molybdenum (110) surface with a quarter of its top-layer atoms replaced by platinum by r2SCAN+rVV10 (remark: the added element's arrangement is assumed) => εd (surface-layer Mo, EF = 0) -0.28 eV, εd (surface-layer Pt, EF = 0) -3.03 eV
fluorine-terminated (110) face of rutile SnO2 with 4.7 bridging and 4.7 singly coordinated F per nm², etch step *SnF + HCl(g) → *SnF-Cl + H (on 1 F) (HCl splitting its H-Cl bond), 1.29 nm² slab cell by HSE06-D3(BJ)//r2SCAN+rVV10 (remark: not checked against measurements; other bonds change too; sensitive to the slab's thickness) => ΔE_rxn for the same dissociation from isolated reactants to the lowest-energy product located (not necessarily the bonding shown in the equation) 1.13 eV
amorphous InGaZnO_x (In/Ga/Zn molar ratio 1/3/2), Ga atom (neighbours O at 1.85, 1.95, 2.05 and 2.07 Å; H at 1.55 Å; nearest metal Ga at 3.06 Å; 1.55 Å from the defect) at interstitial H (charge -1; as H on metal; nearest metals Ga at 1.5 Å, Zn at 2.6 Å, Ga at 3.0 Å, Ga at 3.0 Å and Ga at 3.1 Å) by r2SCAN meta-GGA (remark: such values missed their lab check; a learned potential made the glass; usually not the lowest form at this charge) => ⁷¹Ga quadrupolar coupling constant C_Q -40.0 MHz, η (EFG) 0.28
a bilayer of α-In2Se3 (fourfold side down) on α-In2Se3 (fourfold side up) in AcBbA BcCaB stacking, under a vertical pressure of 4 GPa, sites lettered from the bottom, anions in capitals by DFT-LDA (remark: not checked against measurements; a layer's own planes slip at some shifts, so it may keep its form only by symmetry) => vacuum-aligned VBM (upper-side vacuum) -6.555 eV, conduction band edge Ec relative to the vacuum level on the upper side -6.035 eV
H/Si(110) surface, H-covered everywhere but the reaction site, reaction SiH3Cl(g) → SiH2Cl* + H* (dissociative adsorption) at two bonded surface atoms (bare Si and bare Si), in-plane supercell area 1.25 nm² by HSE06-D3(BJ)//r2SCAN+rVV10 with a CCSD(T) cluster correction (remark: not checked against measurements) => energy of adsorption before reaction, with negative values for bound states -0.39 eV, energy change on going from the separated reactants to the product -2.43 eV
non-crystalline HfO2 layer over a non-crystalline InGaZnO4 underlayer, O atom (bonded to 1 O at 1.48 Å and 3 Hf at 2.18 to 2.66 Å; 5.3 Å from the defect's centre; 4.0 Å into the amorphous HfO2 from the interface) at an O vacancy with added 2 F (charge +2; 0.9 Å into the amorphous HfO2 from the interface) in a stack by PBEsol ΔSCF on HSE06 geometries (remark: atoms' shifts narrowly missed their lab check; one small model of the interface; includes a wider rearrangement of the stack; atoms move off their sites; a final state kept from drawing electrons into an empty level; the band offset between the layers probably has the wrong sign) => ΔBE(O 1s) vs. the interior mean of defect-free amorphous InGaZnO4 1.82 eV, O 1s ΔBE (initial-state part, ref. mean BE inside a-InGaZnO4 without the defect) 1.61 eV, O 1s final-state shift, referenced to the mean peak position in the interior of the pristine amorphous InGaZnO4 0.21 eV
reaction TiF4(OH2)(g) + e⁻ → TiF3(OH2)⁺(g) + F⁻(g) + e⁻ by B2GP-PLYP-D3(BJ)//ωB97X-D3(BJ) (remark: not checked against measurements) => thermochemical threshold at 0 K 9.56 eV
CHNH2* ⟶ CNH2* + H* at the Si-terminated (011) facet of IrSi (lattice constants b < a < c) by optB88-vdW//rev-vdW-DF2 (remark: not checked against measurements) => surface reaction energy ΔE, each adsorbate in its own cell 0.19 eV